With r2SCAN+rVV10, we obtain for KP₃I₄ in P2₁/c, No. 14 a D_calc of 3.68 g/cm^3, a signed distance to the hull of all other phases (positive above) of 52 meV atom⁻¹ and a cohesion energy of 2.58 eV/atom. With r2SCAN+U, we obtain for barium nickel oxide (Ba₃Ni₂O₅) in Pmma, No. 51 a maximum atomic magnetic moment μ_max of 1.52 Bohr magnetons, a μ_0M of 0.00 T and a FM stabilisation energy against the most favourable competing order of -122 meV per magnetic atom. Calculations on rubidium palladium chromium telluride (Rb₂PdCr₂Te₄) in P4₂/nnm, No. 134 with r2SCAN+rVV10 yield a maximum atomic magnetic moment μ_max of 3.41 Bohr magnetons, a μ_0M of 0.25 T, a spin polarization ratio at the Fermi energy (absolute value) of 100 % and a FM stabilisation energy against the most favourable competing order of 15 meV per magnetic atom. Calculations on Co3O2F4 in P42/mnm with r²SCAN yield a maximum altermagnetic spin splitting of 0.23 eV, an average altermagnetic (AM) splitting of opposite-spin bands of 0.047 eV and an energy of the lowest non-altermagnetic order relative to the lowest altermagnetic order of 3.0 meV per magnetic atom. Calculations on magnesium chromium carbide (Mg₂Cr₅C₃) in P2₁/m, No. 11 with r²SCAN yield a D_calc of 4.89 g/cm^3, a signed distance to the hull of all other phases (positive above) of 62 meV atom⁻¹, a cohesion energy of 4.31 eV/atom and a density of states at the Fermi level of 0.42 per eV per atom. With r²SCAN, we obtain for Fe₂Mn₂Ho₂Ge₂CN in C2/m, No. 12 a D_calc of 8.36 g/cm^3, a signed distance to the hull of all other phases (positive above) of 75 meV atom⁻¹ and a density of states at the Fermi level of 0.25 per eV per atom. Calculations on PdLu₆Ba₆Rb₈Te₇O₄₂ in R3̄, No. 148 with r²SCAN yield a magnetization M of 0.00 μB/atom. Calculations on hafnium vanadium oxide (HfVO₃) in P6₃/mmc, No. 194 with r2SCAN+U yield a heat of formation of -2.82 eV/atom.